With DFT (PBEsol), we obtain for the neutral Zr vacancy (V_Zr) in ZrRuAu2 [No. 123] (32 atoms per supercell, pure elements as reference) an E_form of 4.24 eV.

Calculations on a neutral Lu vacancy in LuCu2O4 [I41/a] (28-atom cell, from the pure elements) with DFT (PBEsol) (remark: doubtful) yield an E_form of 10.47 eV.